DFT results

crystal & symmetry & system & functional & remark & result & measured \\
\hline
ordered In$_{0.25}$Al$_{0.75}$P$_{0.5}$Sb$_{0.5}$ & Cmm2 & Sb-site Si, 1 of 8 replaced & hybrid DFT (HSE06) & - & calculated largest E$_g$ near the Fermi energy 0.751 eV; calculated HOMO-LUMO gap 0.000 eV & - \\
AcFBrI & - & F-site Cl in a sheet, 1 of 9 replaced & hybrid DFT (HSE06) & - & calculated largest E$_g$ near the Fermi energy 4.818 eV; calculated HOMO-LUMO gap 4.818 eV & - \\
magnesium sulphide & P4$_2$/mnm & S-site Te, 1 of 16 replaced & r²SCAN+SOC & - & calculated largest E$_g$ near the Fermi energy 3.472 eV; calculated HOMO-LUMO gap 3.472 eV & - \\
H$_8$CdCuO$_4$Cl$_4$ & P$\bar{1}$ & O-site S (2-fold site), 1 of 8 replaced & hybrid DFT (HSE06) & doubtful & calculated largest E$_g$ near the Fermi energy 3.179 eV & - \\
Ga$_4$NPAs$_2$ & I$\bar{4}$2m & Ga-site Ge, 1 of 16 replaced & hybrid DFT (HSE06) & - & calculated largest E$_g$ near the Fermi energy 0.699 eV; calculated HOMO-LUMO gap 0.000 eV & - \\
ordered Cd$_{0.25}$Hg$_{0.5}$Zn$_{0.25}$Te & P$\bar{4}$m2 & Cd-site Ga, 1 of 4 replaced & hybrid DFT (HSE06) & - & calculated largest E$_g$ near the Fermi energy 0.541 eV; calculated HOMO-LUMO gap 0.000 eV & - \\
WMo3S4Se4 & Pmm2 & P substituting for Se (next to 3 Mo), 1 in 8 & hybrid DFT (HSE06) & - & calculated largest E$_g$ near the Fermi energy 0.749 eV; calculated HOMO-LUMO gap 0.000 eV & - \\
rhombohedral antimony tritelluride & - & Sb-site Y, 1 of 14 replaced & MS-B86bl & - & calculated largest E$_g$ near the Fermi energy 0.464 eV; calculated HOMO-LUMO gap 0.464 eV & undoped Sb2Te3 (R-3m): band gap = 0.3 eV (300 K) \\